rhombohedral bismuth triselenide [R-3m, rhombohedral], As_Se center, Wyckoff position 6c, coordinated by 3 Bi at an average distance of 2.85 Å by DD-RSH-CAM (remark: a further charge may be stable; a charge may not be stable; this method missed its lab check) -> maximum stable charge state, q_max 5 e, lower end of the stable charge-state range -1 e
tetragonal zirconium orthosilicate (ZrSiO4) [I41/amd, tetragonal], C_Zr center by DD-RSH-CAM (remark: the carriers may be the host's own; a charge may not be stable; a further charge may be stable) -> maximum stable charge state, q_max 4 e
Ga7AlAs8 [F-43m], Br on As's site, an ordered alloy, on the 16e site with 4 Ga neighbours at a mean 2.46 Å by HSE (remark: a further charge may be stable) -> maximum stable charge state, q_max 2 e, lower end of the stable charge-state range 0.00 e
InAl3P4 [P-43m], Si on Al's site, an ordered alloy by r2SCAN with HSE06 band edges (remark: this method missed its lab check) -> maximum stable charge state, q_max 1 e, lower end of the stable charge-state range 0.00 e
2H-molybdenum diselenide, K_i center by HSE (remark: a lower state may be missing; this method missed its lab check) -> maximum stable charge state, q_max 1 e, lower end of the stable charge-state range 0.00 e
cubic MgZn7Se8 [F-43m, cubic], Ag_i center, ordered phase of the alloy by r2SCAN with HSE06 band edges (remark: a lower state may be missing) -> maximum stable charge state, q_max 1 e, lower end of the stable charge-state range 0.00 e
luzonite Ga3AlAs4 [P-43m], Ti on Al's site, an ordered alloy by DD-RSH-CAM (remark: this method missed its lab check) -> maximum stable charge state, q_max 1 e, lower end of the stable charge-state range -1 e
cubic perovskite strontium titanium oxide, Li_i center by r2SCAN with HSE06 band edges (remark: a lower state may be missing) -> maximum stable charge state, q_max 1 e, lower end of the stable charge-state range 0.00 e
cubic MgZn3Se4 [P-43m, cubic], Au_i center, ordered phase of the alloy by r2SCAN with HSE06 band edges (remark: a lower state may be missing) -> maximum stable charge state, q_max 1 e, lower end of the stable charge-state range -1 e
cubic Al8SbAs7 [F-43m, cubic], Cu_i center, ordered phase of the alloy by r2SCAN with HSE06 band edges (remark: a lower state may be missing) -> maximum stable charge state, q_max 1 e, lower end of the stable charge-state range 0.00 e
Bi3SbTe6 [R-3m], B on Te's site, an ordered alloy, on the 3a site with 6 Bi neighbours at a mean 3.26 Å by r2SCAN+rVV10 with HSE06 band edges (remark: a further charge may be stable; this method missed its lab check) -> maximum stable charge state, q_max 5 e, lower end of the stable charge-state range -3 e
normal spinel magnesium aluminum oxide, vanadium dopant on a magnesium site by HSE (remark: this method missed its lab check) -> maximum stable charge state, q_max 3 e
tetragonal GaAlSb2 [P-4m2, tetragonal], Te_Sb center, ordered phase of the alloy by r2SCAN+rVV10 with HSE06 band edges (remark: this method missed its lab check) -> maximum stable charge state, q_max 1 e, lower end of the stable charge-state range 0.00 e
cubic InAl3As4 [P-43m, cubic], Na_i center, ordered phase of the alloy by HSE (remark: a lower state may be missing; this method missed its lab check) -> maximum stable charge state, q_max 1 e, lower end of the stable charge-state range 0.00 e
Al2SbAs [P-4m2], interstitial P, an ordered alloy by HSE (remark: a lower state may be missing; this method missed its lab check) -> maximum stable charge state, q_max 1 e, lower end of the stable charge-state range -1 e
HfZrO4 [Cmmm], Pd on Zr's site by r2SCAN with HSE06 band edges (remark: a further charge may be stable) -> maximum stable charge state, q_max 0.00 e, lower end of the stable charge-state range -4 e
rhombohedral indium gallium zinc oxide (ZnInGaO4) [R3m, rhombohedral], Au_i center by HSE (remark: a further charge may be stable; a lower state may be missing; the guest may have taken a host atom's site; this method missed its lab check) -> maximum stable charge state, q_max 3 e
cubic GaAl3P4 [P-43m, cubic], Cl_P center, ordered phase of the alloy by HSE (remark: a further charge may be stable) -> maximum stable charge state, q_max 2 e, lower end of the stable charge-state range 0.00 e
tetragonal InAlP2 [P-4m2, tetragonal], Mg_In center by r2SCAN with HSE06 band edges (remark: this method missed its lab check) -> maximum stable charge state, q_max 0.00 e, lower end of the stable charge-state range -1 e
silicon (Si), Fe_Si center by HSE (remark: this method missed its lab check) -> maximum stable charge state, q_max 1 e
cubic Ga3AlP4 [P-43m, cubic], Cd_Al center, ordered phase of the alloy by HSE (remark: not checked against measurements) -> maximum stable charge state, q_max 0.00 e, lower end of the stable charge-state range -1 e
cubic Mg3CdTe4 [P-43m, cubic], Fe_Cd center, ordered phase of the alloy by r2SCAN+rVV10 with HSE06 band edges (remark: this method missed its lab check) -> maximum stable charge state, q_max 1 e, lower end of the stable charge-state range -1 e
bixbyite yttrium(III) oxide, Co_i center by HSE (remark: a lower state may be missing; a charge may not be stable; the carriers may be the host's own; this method missed its lab check) -> maximum stable charge state, q_max 4 e, lower end of the stable charge-state range -2 e
orthorhombic antimony(III) selenide [Pnma, orthorhombic], As_i center by r2SCAN+rVV10 with HSE06 band edges (remark: a lower state may be missing; a further charge may be stable) -> maximum stable charge state, q_max 3 e
tetragonal PbTiO3 [P4mm], Li on Ti's site by DD-RSH-CAM (remark: a further charge may be stable) -> maximum stable charge state, q_max 0.00 e, lower end of the stable charge-state range -3 e
cubic Sc2O3 [Ia-3], Ta on Sc's site, on the 24d site with 6 O neighbours at a mean 2.12 Å by HSE -> maximum stable charge state, q_max 2 e
monoclinic gallia, Si_O center, 4i Wyckoff site, 3 Ga neighbours, mean distance 1.87 Å by r2SCAN with HSE06 band edges -> maximum stable charge state, q_max 6 e
HfO2 [Pca21], Li on Hf's site by DD-RSH-CAM (remark: the carriers may be the host's own; a charge may not be stable) -> maximum stable charge state, q_max 3 e
2H-molybdenum ditelluride, Sc_Mo center by HSE (remark: not checked against measurements) -> maximum stable charge state, q_max 0.00 e
cubic zinc(II) sulfide, Ni_i center by r2SCAN with HSE06 band edges (remark: a lower state may be missing; a further charge may be stable) -> maximum stable charge state, q_max 2 e, lower end of the stable charge-state range 0.00 e
cubic Zn4SeS3 [P-43m, cubic], Co_i center, ordered phase of the alloy by DD-RSH-CAM (remark: a lower state may be missing; a further charge may be stable; this method missed its lab check) -> maximum stable charge state, q_max 2 e, lower end of the stable charge-state range 0.00 e
MgZnSe2 [P-4m2], Rh on Zn's site, an ordered alloy by HSE -> maximum stable charge state, q_max 1 e, lower end of the stable charge-state range -1 e